Simulation summary

B3LYP-D4/C-PCM predicts that the HF-mediated cleavage, with H₃PO₄, of the Si–O bond in the SiO_xN_y cluster Si(NH₂)₃–OSiH₃ in aqueous solution (3 further explicit waters, etchant at 1 mol/L, its parts already together, associative path) (remark: this method missed its lab check; probably overstates the barrier, as another protonated group would leave first; a deeper minimum may come first, from which it would be higher) has a Gibbs free energy increase at 25 °C between the two points that define the ωB97M-V barrier of 92.3 kJ/mol.

CCSD(T)//ωB97X-D3(BJ) predicts that the protolytic elimination of HCl from ReCl₅ + HI to form ReCl₄I in the gas phase (remark: the same calculation in ωB97M-V missed its lab check on transition metals' reaction enthalpies; strong spin-orbit coupling is left out) has a heat of reaction ΔH at 298 K of -23.9 kJ/mol.